Calculated properties

We ran BEEF-vdW, on RPBE's structures on the (130) surface of Hf2ZrAlN [Cmcm] and found that its adsorption energy ΔE_O calculated with the BEEF-vdW functional is -2.95 eV.

We ran BEEF-vdW, on RPBE's structures on the (001) surface of Ni2PdTa [No. 59] and found that its adsorption energy ΔE_O calculated with the BEEF-vdW functional is -1.93 eV, its adsorption energy ΔE_C calculated with the BEEF-vdW functional is 1.86 eV and its carbon adsorption energy minus oxygen adsorption energy with the BEEF-vdW functional is 3.78 eV.

When the (120) surface of orthorhombic CoSe2 (slab: large) is calculated with BEEF-vdW, on RPBE's structures, the adsorption energy ΔE_O calculated with the BEEF-vdW functional is 1.59 eV, the BEEF-vdW adsorption energy of OOH is 3.84 eV and the ΔE_O* − ΔE_OOH* (BEEF-vdW) is -2.25 eV.